2H-WSe2 (P6_3/mmc, #194), N replacing Se, C_3v-symmetric center with charge -1, 2H host at measured lattice parameters by r²SCAN => mean distance from N to 3 W neighbours (for the defect's N) 2.016 Å, net spin moment 0 μB